Computed values

crystal & space group & functional & median optical transition energy [eV] \\
\hline
ordered AuAl0.5Ga0.5Se2 & I-4, #82 & r2SCAN & 3.683 \\
Ba2OTe & P4/nmm, #129 & rSCAN & 5.801 \\
CaTiBr6 & R-3 & HLE17 & 3.615 \\
AlSe & Pnnm & G0W0+BSE & 5.213 \\